[ωB97M-V//r2SCAN+rVV10] (10-14) surface of MgCl2, reaction Mg(hfac)* + Cl* → Mg vacancy + MgCl(hfac)(g) at a top Mg atom (originally bonded to 5 Cl), 1.56 nm² supercell (remark: not checked against measurements): ΔE_des of the etch product = 2.72 eV
[RPBE//rev-vdW-DF2] reaction Ti(N(CH3)2)(Cp)* → Ti(N(CH3)2)* + (Cp)* on Si/Ti-terminated C54-TiSi2(131) (axes a < b < c) (remark: this method puts whole depositions too far uphill): reaction energy E_rxn, non-interacting separate adsorbates = 0.93 eV
[DFT (PBEsol)] NiSi2 in Fm-3m, randomly placed interstitial H atoms, 2.9 per 100 lattice sites: ρ_calc = 4.87 g/cm³, volume change relative to the perfect crystal with the same number of lattice sites (uncertainty at least 0.5 percentage points) = 0.0 %
[ωB97M-V//ωB97X-D3(BJ)] gas-phase dissociative electron attachment e⁻ + SiF3(Me-amd) → SiF3⁻ + Me-amd, Me-amd: N,N'-dimethylacetamidinato (remark: not checked against measurements): thermodynamic threshold (T = 0 K) = 2.25 eV
[RPBE ΔSCF on r2SCAN+rVV10 geometries] bare Ru(0001), Ru atom (bonded to 10 C) of intact adsorbed Ru(EtCp)2, coverage 0.99 per nm² (remark: not checked against measurements; at best metastable, as a reacted form is lower; a charge-transfer final state, so the main line may lie higher; less sure for a transition metal in a compound): core-level Ru 3d5/2 binding-energy shift (relative to Ru bonded to 10 C in gaseous Ru(EtCp)2, after adding the adsorbate-free surface's work function) = -0.17 eV
[r2SCAN on r2SCAN+rVV10 geometries] bare Mo(110) surface, B atom (in BCl2; bonded to 2 Cl, and to 3 Mo of the surface) of the adsorbed product of the step BCl3 → BCl2* + Cl*, surface concentration Γ = 0.89 nm⁻² (remark: the product may have lower forms): Bader effective charge of boron in the ground state = 0.49 e, Bader atomic charge q(B) in the core-hole final state, hole charge counted = -0.43 e, gain in QTAIM electron population of the adsorbate due to the core hole (exaggerates the charge transfer) = 1.18
[HSE06 on r2SCAN geometries] amorphous 1:3:2 indium-gallium-zinc oxide, O atom (neighbours Ga at 1.84 Å (which has 4 O), In at 2.12 Å (5 O), In at 2.30 Å (5 O); 2.86 Å from the defect) at an O vacancy (charge +1; the missing O was bonded to 2 In, 1 Ga and 1 Zn; nearest metals In at 1.7 Å, Ga at 1.8 Å, Zn at 2.6 Å, In at 2.6 Å and Ga at 3.7 Å) (remark: not checked against measurements; a learned potential made the glass; this form is never the stable one in HSE06): ¹⁷O a_iso = -34.5 MHz, smallest-magnitude ¹⁷O A-tensor principal component = -23.6 MHz, ¹⁷O hyperfine coupling Ayy (intermediate-magnitude principal value) = -23.8 MHz, largest-magnitude principal component of the oxygen-17 hyperfine interaction = -56.3 MHz
[RPBE ΔSCF on r2SCAN+rVV10 geometries] bare W(110) surface, O atom (bonded to C and Hf) of intact adsorbed Hf(OMe)4, surface concentration Γ = 0.88 nm⁻² (remark: its lab check passed, but had no case like this): O 1s core-level binding energy relative to EF (calibrated against one experimental peak) = 531.45 eV
[rev-vdW-DF2] dried amorphous SiO2 with strained, exposed Si sites and 1.4 free OH/nm², band of the Si-O stretch of OH bonded to Si (mixed with the motion of the slab's own bonds; one mode per cell) at the reacting site before the step O-H* + SiMe3(NMe2) → O-SiMe3* + HNMe2, 1.5 nm² surface cell (remark: not checked against measurements; one small patch, and a learned potential made the glass): IIR per cell (E ⊥ surface) = 13 km/mol
[DFT (r2SCAN)] a-GaZnO (Ga:Zn = 5:1), Ga atom (bonded to 4 O; 3.52 Å from the defect) at an O vacancy holding one H (charge +1; as H on metal; the missing O was bonded to 3 Ga; nearest metals Ga at 1.7 Å, Ga at 1.8 Å, Ga at 2.2 Å, Ga at 3.5 Å and Ga at 3.5 Å) (remark: such values missed their lab check; a learned potential made the glass): ⁷¹Ga C_Q = -24.6 MHz, ηQ = 0.52
[HSE06 on r2SCAN+rVV10 geometries] Sr-doped polar orthorhombic ZrO2 (Pca2₁) with Sr on 3.12% of cation sites and charge-compensating vacancies on 1.56% of O sites, (111) film, 0% biaxial strain, Zr31SrO63 SQS cell, homogeneous polarization switching via Pbcm with O crossing the cation planes (remark: not checked against measurements): energy barrier to polarisation reversal, ΔEb = 158.6 meV per formula unit
[scalar-relativistic r2SCAN] an isolated pair of neutral Xe and Pt atoms, lowest electronic state found, the interaction energy over the bare nuclei's repulsion (remark: not checked against measurements; lacks spin-orbit coupling, which matters here): interatomic screening function at 1.2 Å separation = 0.00275, interatomic screening function at 1.3 Å separation = 0.00190, interatomic screening function at 1.4 Å separation = 0.00131, interatomic screening function at 1.5 Å separation = 0.000893, interatomic screening function at 1.6 Å separation = 0.000597, interatomic screening function at 1.8 Å separation = 0.000240
[PBEsol on rescaled r2SCAN geometries (VASP)] GaAs in F-43m, Be on Ga's site at the coherent twin boundary on (111), a rotation twin, charge -1, relative to its site in the bulk on the polar fault's lower-energy side (remark: not checked against measurements; uncertain by about 0.005 eV from the potential step across the fault): relative energy of the site in a hexagonally stacked layer 1.2 Å from the fault centre towards the anion-terminated face = 0.031 eV, relative energy of the site with local cubic stacking 2.0 Å from the fault midplane on the cation-face side = 0.011 eV, site energy at 4.5 Å from the fault center toward the anion face (cubic stacking) = -0.001 eV
[CCSD(T)//ωB97X-D3(BJ)] dissociative electron attachment to gas-phase MoSF3 yielding S⁻ and MoF3 (remark: not checked against measurements; some of this molecule's thresholds have a large triples correction): thermodynamic threshold (T = 0 K) = 1.84 eV
[rev-vdW-DF2] β-phase Si3N4 (0001) surface with areal densities of 6.0 NH2/nm² and 6.0 NH/nm², band of the symmetric N-C stretch of CH3 bonded to N (mixed with the rock of CH3 bonded to N; one mode per cell) at the reacting site after the step N-H* + SiMe3(NMe2) → N-SiMe2(NMe2)* + CH4, 1.5 nm² surface cell (remark: such values missed their lab check in r2SCAN+rVV10; the product may have lower forms): harmonic normal-mode frequency = 960 1/cm
[ωB97M-V//ωB97X-D3(BJ)] gaseous In(O)Me, name: methyloxoindium: O 2p weight in the hole orbital created by vertical ionization = 87 %, In 5p weight in the hole orbital created by vertical ionization = 10 %, rms radius of the hole orbital for vertical ionization = 1.1 angstrom
[PBE0-D3(BJ)/SMD//B3LYP-D4] the aqueous cleavage of the Si-O bond of Si(OH)3-OSO2OH (a cluster model of SiO2 in sulfuric acid) by acid hydrolysis with H3O⁺, 3 further explicit waters, etchant at 1 mol/L, associative path (remark: this method missed its lab check; probably too high, as the hydronium must stay beside the bond): relative Gibbs energy of the pre-reactive complex (25 °C, separated reactants as zero) = -4.3 kJ mol⁻¹, G(TS1) − G(separated reactants) for Si–O formation at 25 °C = 28.5 kJ mol⁻¹, G(adduct intermediate) − G(separated reactants) at 25 °C = 26.9 kJ mol⁻¹, relative Gibbs energy of TS2 (Si-O cleavage and H transfer, 25 °C, separated reactants = 0) = 26.6 kJ mol⁻¹, ΔGPC relative to isolated reactants (T = 25 °C) = -11.0 kJ mol⁻¹
[r2SCAN+rVV10] a-Al2O3 (7.2 OH/nm²), surface O atom (bonded to H and 2 Al; donating an H bond to O; 2.5 Å below the adsorbate-free surface's top heavy atom) beside intact adsorbed AlMe3, surface concentration Γ = 0.90 nm⁻² (remark: one small patch, and a learned potential made the glass; the surface is metastable, as it has a lower form; at best metastable, as a reacted form is lower; a bond of the surface opens): O–H bond length = 1.01 angstrom, shortest O–Al bond length = 1.79 angstrom, longest O–Al bond length = 1.80 angstrom, H···A contact length of the donated hydrogen bond (A = O) = 1.63 angstrom
[ωB97M-V//ωB97X-D3(BJ)] breakup of the free VH⁺ molecular ion into atomic vanadium and H⁺ (remark: not checked against measurements; a ground state's spin is unsure): dissociation energy D_0 = 9.01 eV
[a collision-limit estimate on r2SCAN-D4//PBE0-D3(BJ)] gas-phase reaction CrO2(OtBu)2 → CrO2(OtBu) + OtBu (remark: not checked against measurements): upper-bound log10 k(p→∞) at 200 °C, with k in s⁻¹ = -15.6, upper-bound log10 k(p→∞) at 300 °C, with k in s⁻¹ = -9.2, upper-bound log10 k(p→∞) at 400 °C, with k in s⁻¹ = -4.6
[scalar-relativistic PBE0] an isolated pair of neutral Se and W atoms, lowest electronic state found, spin-unrestricted (remark: unlike r2SCAN's): Nα − Nβ at R = 1.3 Å = 2, Nα − Nβ at R = 1.4 Å = 2, Nα − Nβ at R = 1.5 Å = 2, Nα − Nβ at R = 1.6 Å = 2, Nα − Nβ at R = 1.8 Å = 2, Nα − Nβ at R = 2 Å = 2
[LC-ωPBE-D3(BJ)/SMD//B3LYP-D4] aqueous reaction H2O + H8O12Si4 (SMILES O[Si]1(O)O[Si](O)(O)O[Si](O)(O)O[Si](O)(O)O1) → Si(OH)3(OSi(OH)2(OSi(OH)2(OSi(OH)3))), undissociated solutes at 1 mol L⁻¹ in pure water, no explicit solvent molecules (remark: checked against only a few measurements): G(products) − G(reactants) at 25 °C = 20.3 kJ mol⁻¹
[hybrid DFT (HSE06)] nitrogen incorporated in place of oxygen in an amorphous oxide of In, Ga and Zn in the atomic ratio 4:2:3, O site originally coordinated by Ga (1.83 Å), Zn (2.03 Å) and In (2.18 Å), EF at the CBM, referenced to ½N2 and ½O2 (remark: a learned potential made the glass; not checked against measurements, and a related check on crystals missed; a single hole may be bound too weakly; one site in one model): formation energy at charge 0 = 4.40 eV
[DFT (PBEsol)] diffusion of the interstitial O along the Σ9 (221)[1-10] symmetric tilt grain boundary in CsCl-type NiAl (remark: not checked against measurements): migration energy along [1-10] = 0.53 eV, migration energy along [11-4] = 1.80 eV, excess migration barrier over bulk for the easiest direction = 0.38 eV, migration barrier in the easiest direction minus the bulk's, plus the segregation energy = -1.46 eV